| formula | space group | system | method | result |
|---|---|---|---|---|
| ordered Sc3Te0.5Se0.5 | Amm2 | - | r²SCAN | largest Sc–ligand distance in the first coordination shell 3.383 Å |
| YSc2Al2N5 | C2/m | -0.5% biaxial strain in the (001) plane | r²SCAN | largest Sc–ligand distance in the first coordination shell 2.312 Å; relative change in the (001) interplanar spacing 0.192 % |
| In3Sc2N5 | C2/m | +2% uniaxial strain along [001] | r²SCAN | largest Sc–ligand distance in the first coordination shell 2.326 Å; strain averaged over the two transverse directions -0.386 % |
| CrB-type ScSi | Cmcm | +2% biaxial strain in the (100) plane | r²SCAN | largest Sc–ligand distance in the first coordination shell 2.969 Å; relative change in the (100) interplanar spacing -1.331 % |
| Sc6IrCo5 | Cmmm | +4.5% uniaxial strain along [001] | GGA-PBEsol | largest Sc–ligand distance in the first coordination shell 3.298 Å; strain averaged over the two transverse directions -1.550 % |
| ScNi2Pt2Au | Imm2 | - | r²SCAN | largest Sc–ligand distance in the first coordination shell 3.137 Å |
| thortveitite-type Sc2Ge2O7 | - | at 9 GPa | HSE | largest Sc–ligand distance in the first coordination shell 2.142 Å; volume change -5.312 % |
| Sc4Ni6SnGe3 | Pm | at 1.5 GPa | r²SCAN | largest Sc–ligand distance in the first coordination shell 3.108 Å; volume change -1.151 % |
| BaSc2Te4O12 | P-1 | -3.6% uniaxial strain along [100] | r²SCAN | largest Sc–ligand distance in the first coordination shell 2.197 Å; strain averaged over the two transverse directions 1.904 % |
| Sc6Co3AsP2 | C2 | at 2.5 GPa | r²SCAN | largest Sc–ligand distance in the first coordination shell 2.830 Å; volume change -2.095 % |
| Sc2CuC2 | C2/m | -2% uniaxial strain along [001] | r²SCAN | largest Sc–ligand distance in the first coordination shell 2.436 Å; strain averaged over the two transverse directions 0.610 % |
| Sc3S | Cmcm | +3% uniaxial strain along [010] | r²SCAN | largest Sc–ligand distance in the first coordination shell 2.791 Å; strain averaged over the two transverse directions -0.610 % |
| YScInN3 | Imm2 | -0.75% uniaxial strain along [001] | GGA-PBEsol | largest Sc–ligand distance in the first coordination shell 2.353 Å; strain averaged over the two transverse directions 0.179 % |
| Sc2Cu2Al2InSn | Cmmm | +2.25% biaxial strain in the (100) plane | r²SCAN | largest Sc–ligand distance in the first coordination shell 3.005 Å; relative change in the (100) interplanar spacing -1.760 % |
| Y6ScGaN8 | P2/m | +3% biaxial strain in the (001) plane | r²SCAN | largest Sc–ligand distance in the first coordination shell 2.406 Å; relative change in the (001) interplanar spacing -1.482 % |
| Sc2GeO5 | C2/c | -2% uniaxial strain along [010] | r²SCAN | largest Sc–ligand distance in the first coordination shell 2.203 Å; strain averaged over the two transverse directions 0.614 % |